r2SCAN+rVV10 gives KAgPuBr$_{5}$ [C2/c] an electron density-of-states effective mass of 10 m_e, a conduction band effective density of states N$_{c}$ at 300 K of 7.9e+20 cm⁻³, an energy distance to the next-lowest conduction band with the same spin orientation of 0.00 eV, an energy separation to the opposite-spin conduction band minimum of 1.66 eV, a hole DOS effective mass of 20 m_e and a hole effective density of states (Nv) at 300 K of 2.2e+21 cm⁻³.